Formula; Space group; System; observed; Method; Calculated band-gap energy [eV]
BaPdZn2Ge; Imm2; at 2 GPa; -; GGA-PBEsol; 0.0
In3Ga2P2As3; R3m; -; -; GGA-PBEsol; 0.0
Ni2Ga2Sn; P-3m1; -; -; HSE03; 0.0
SiO2; C2; -2.4% biaxial strain in the (010) plane; unstrained SiO2 (hexagonal, P3121): band gap 8.9 eV (direct); GGA-PBEsol; 5.7